* ordered InSe0.25S0.75 (P1), (001) plane strained biaxially by +1.5%, remaining dimensions unchanged: r2SCAN+D3(BJ) hole effective mass mh* harmonically averaged over directions 0.414 m₀, elastic strain energy 2.623 meV per atom, average in-plane stress (σxx + σyy)/2 (tensile > 0) 1.166 GPa
* Sc2Ge2S5 (P-3m1): LDA hole effective mass mh* harmonically averaged over directions 0.467 m₀